Within rev-vdW-DF2, an adlayer of cod on Al/Cu-terminated η2-CuAl(001) (axes b < c < a) (1.23 nm² cell, cod: 1,5-cyclooctadiene) (remark: not checked against measurements; a forced packing, past saturation) is found to have a mean adsorption energy per adsorbate (negative if bound) (4.1 per nm²) of -0.27 eV.